Simulation summary

According to ωB97M-V/C-PCM//B3LYP-D4, the wet-etch step in which HCl in water breaks the In-N bond of the InN cluster model In(OH)F(H2O)-NHIn(OH)2(H2O) (1 M pre-complexed etchant, +3 explicit H2O, new metal-ligand bond forms first) (remark: this method missed its lab check; includes the metal's uptake of water; the metal may hold too few waters; forms with a further bridge, which can be much lower, were left out) has a Gibbs energy of the reactant complex relative to the separated reactants (25 °C) of -121.2 kJ/mol, a Gibbs energy of the intermediate relative to the separated reactants (with the bond whole and a new group other than water on the metal, 25 °C) of -144.5 kJ/mol, a Gibbs energy of the second transition state relative to the separated reactants (In-N breaks and H transfer, 25 °C) of -73.6 kJ/mol and a Gibbs energy of the product complex relative to the separated reactants (25 °C) of -160.3 kJ/mol.
According to LC-ωPBE-D3(BJ)/SMD//B3LYP-D4, the aqueous oxidation of the Si-H bond of SiH2(GeH3)-H (a SiGe cluster model) by H2O2 with NH3 (+3 explicit H2O, [preassociated etchant] = 1 M, stepwise oxidation) (remark: this method missed its lab check) has a Gibbs energy of the reactant complex relative to the separated reactants (25 °C) of 25.8 kJ/mol, a Gibbs energy of the first transition state relative to the separated reactants (Si-O forms, 25 °C) of 61.7 kJ/mol, a Gibbs energy of the intermediate relative to the separated reactants (adduct, 25 °C) of 59.6 kJ/mol, a Gibbs energy of the second transition state relative to the separated reactants (H-O forms, Si-H breaks and O-O breaks, 25 °C) of 133.2 kJ/mol and a Gibbs energy of the product complex relative to the separated reactants (25 °C) of -393.0 kJ/mol.
At the DLPNO-CCSD(T)/CBS//B3LYP-D4 plus ωB97M-V/SMD solvation level, B–N bond cleavage in B(NH2)2–NHB(NH2)2 (cluster model of BN) by aqueous OH⁻ (extra explicit waters: 3, etchant: 1 M, mechanism: associative) (remark: this method missed its lab check) shows a Gibbs energy of the reactant complex relative to the separated reactants (25 °C) of 34.6 kJ/mol, a Gibbs energy of the first transition state relative to the separated reactants (B-O forms, 25 °C) of 101.3 kJ/mol, a Gibbs energy of the first intermediate relative to the separated reactants (adduct, 25 °C) of 57.0 kJ/mol, a Gibbs energy of the second transition state relative to the separated reactants (H transfer, 25 °C) of 77.5 kJ/mol, a Gibbs energy of the second intermediate relative to the separated reactants (adduct, 25 °C) of 69.9 kJ/mol and a Gibbs energy of the third transition state relative to the separated reactants (B-N breaks, 25 °C) of 79.0 kJ/mol.
At the ωB97M-V/C-PCM//B3LYP-D4 level, the aqueous cleavage of the Sn-O bond of Sn(CH3)2(OH)-OSn(OH)2CH3 (a cluster model of a tin-oxo resist) by HF with H3O⁺ (3 further explicit waters, etchant at 1 mol/L, its parts already together, a path on which the metal first binds the new group) (remark: this method missed its lab check; includes the metal's uptake of water; the metal may hold too few waters; forms with a further bridge, which can be much lower, were left out) shows a Gibbs energy of the reactant complex relative to the separated reactants (25 °C) of -69.8 kJ/mol, a Gibbs energy of the first transition state relative to the separated reactants (Sn-F forms and H transfer, 25 °C) of -67.5 kJ/mol, a Gibbs energy of the intermediate relative to the separated reactants (with the bond whole and a new group other than water on the metal, 25 °C) of -90.8 kJ/mol, a Gibbs energy of the second transition state relative to the separated reactants (Sn-O forms and Sn-O breaks, 25 °C) of -64.9 kJ/mol and a Gibbs energy of the product complex relative to the separated reactants (25 °C) of -75.6 kJ/mol.
According to ωB97M-V/C-PCM//B3LYP-D4, the aqueous cleavage of the Si-O bond of Si(OH)F2-OSiH3 (a cluster model of SiO2) by OH⁻ (4 further explicit waters, etchant at 1 mol/L, associative path) (remark: this method missed its lab check) has a Gibbs energy of the reactant complex relative to the separated reactants (25 °C) of -41.7 kJ/mol, a Gibbs energy of the first transition state relative to the separated reactants (Si-O forms and H transfer, 25 °C) of 10.9 kJ/mol, a Gibbs energy of the first intermediate relative to the separated reactants (adduct, 25 °C) of 7.8 kJ/mol, a Gibbs energy of the second intermediate relative to the separated reactants (adduct, 25 °C) of -57.0 kJ/mol, a Gibbs energy of the third transition state relative to the separated reactants (Si-O breaks, 25 °C) of 0.3 kJ/mol and a Gibbs energy of the product complex relative to the separated reactants (25 °C) of -32.2 kJ/mol.
According to PBE0-D3(BJ)/SMD//B3LYP-D4, the aqueous cleavage of the Si-Si bond of SiH3-SiH3 (a cluster model of silicon) by F⁻ (no further explicit waters, etchant at 1 mol/L, associative path) (remark: this method missed its lab check; with so few waters the separated reactants lie too high, so the etchant seems too reactive) has a Gibbs energy of the reactant complex relative to the separated reactants (25 °C) of 12.8 kJ/mol, a Gibbs energy of the first transition state relative to the separated reactants (Si-F forms, 25 °C) of 20.1 kJ/mol, a Gibbs energy of the intermediate relative to the separated reactants (adduct, 25 °C) of -26.6 kJ/mol and a Gibbs energy of the product complex relative to the separated reactants (25 °C) of 17.2 kJ/mol.
At the LC-ωPBE-D3(BJ)/SMD//B3LYP-D4 level, OH⁻-induced splitting of Si(OH)2F-OSiH3 (SiO2 model cluster) at its Si–O bond under aqueous conditions (extra explicit waters: 4, etchant: 1 M, mechanism: associative) (remark: this method missed its lab check) shows a Gibbs energy of the reactant complex relative to the separated reactants (25 °C) of -31.5 kJ/mol, a Gibbs energy of the first transition state relative to the separated reactants (Si-O forms and 2 H transfers, 25 °C) of 29.9 kJ/mol, a Gibbs energy of the intermediate relative to the separated reactants (adduct, 25 °C) of -21.4 kJ/mol, a Gibbs energy of the second transition state relative to the separated reactants (Si-O breaks, 25 °C) of 16.6 kJ/mol and a Gibbs energy of the product complex relative to the separated reactants (25 °C) of -18.6 kJ/mol.
According to DLPNO-CCSD(T)/CBS//B3LYP-D4 plus ωB97M-V/SMD solvation, the wet-etch step cleaving the Si-H bond of SiH2(CH3)-H (cluster model of H-rich SiC or SiCO) with OH⁻ in water (extra explicit waters: 3, etchant: 1 M, mechanism: associative) (remark: this method missed its lab check) has a Gibbs energy of the reactant complex relative to the separated reactants (25 °C) of 28.3 kJ/mol, a Gibbs energy of the first transition state relative to the separated reactants (Si-O forms, 25 °C) of 61.3 kJ/mol, a Gibbs energy of the first intermediate relative to the separated reactants (adduct, 25 °C) of 53.2 kJ/mol, a Gibbs energy of the second transition state relative to the separated reactants (Si-H breaks, 25 °C) of 72.1 kJ/mol, a Gibbs energy of the second intermediate relative to the separated reactants (with the bond broken and a new group on the center, 25 °C) of 46.9 kJ/mol and a Gibbs energy of the third transition state relative to the separated reactants (H transfer, 25 °C) of 44.8 kJ/mol.
According to PBE0-D3(BJ)/SMD//B3LYP-D4, the aqueous cleavage of the Si-O bond of SiF3-OSi(OH)3 (a cluster model of SiO2) by H3PO4 (6 further explicit waters, etchant at 1 mol/L, associative path) (remark: this method missed its lab check) has a Gibbs energy of the reactant complex relative to the separated reactants (25 °C) of 17.8 kJ/mol, a Gibbs energy of the first intermediate relative to the separated reactants (adduct, 25 °C) of 8.3 kJ/mol, a Gibbs energy of the second transition state relative to the separated reactants (Si-O forms, 25 °C) of 28.7 kJ/mol, a Gibbs energy of the second intermediate relative to the separated reactants (adduct, 25 °C) of 13.4 kJ/mol, a Gibbs energy of the third transition state relative to the separated reactants (H transfer, 25 °C) of 31.0 kJ/mol and a Gibbs energy of the third intermediate relative to the separated reactants (adduct, 25 °C) of 24.1 kJ/mol.
According to ωB97M-V/C-PCM//B3LYP-D4, Si-Ge bond oxidation by H2O2 + HCl in water (SiGe, cluster model Si(GeH3)3-GeH3) (one-step oxidation by 1 molar preassociated etchant with 3 added explicit waters) (remark: this method missed its lab check) has a Gibbs energy of the reactant complex relative to the separated reactants (25 °C) of 55.1 kJ/mol and a Gibbs energy of the product complex relative to the separated reactants (25 °C) of -370.4 kJ/mol.
At the LC-ωPBE-D3(BJ)/SMD//B3LYP-D4 level, the wet-etch step in which HF in water breaks the Sc-O bond of the Sc2O3 cluster model ScF2(H2O)-OSc(OH)2(H2O) (3 additional explicit water molecules, 1 M etchant, pathway in which the metal first binds the incoming group) (remark: this method missed its lab check; includes the metal's uptake of water; the metal may hold too few waters; forms with a further bridge, which can be much lower, were left out) shows a Gibbs energy of the reactant complex relative to the separated reactants (25 °C) of -89.3 kJ/mol, a Gibbs energy of the first transition state relative to the separated reactants (Sc-F forms, 25 °C) of -69.5 kJ/mol, a Gibbs energy of the second transition state relative to the separated reactants (Sc-O breaks, 25 °C) of -80.3 kJ/mol and a Gibbs energy of the product complex relative to the separated reactants (25 °C) of -97.7 kJ/mol.
At the LC-ωPBE-D3(BJ)/SMD//B3LYP-D4 level, the oxidation of the Si–Ge bond in the SiGe cluster model Si(OH)F2-GeH3 by H2O2 in aqueous solution (multistep oxidation in 1 M etchant with 3 extra explicit solvent waters) (remark: this method missed its lab check) shows a Gibbs energy of the reactant complex relative to the separated reactants (25 °C) of 26.7 kJ/mol, a Gibbs energy of the intermediate relative to the separated reactants (adduct, 25 °C) of 51.5 kJ/mol, a Gibbs energy of the second transition state relative to the separated reactants (Ge-O forms, Si-Ge breaks, O-O breaks and H transfer, 25 °C) of 85.4 kJ/mol and a Gibbs energy of the product complex relative to the separated reactants (25 °C) of -447.6 kJ/mol.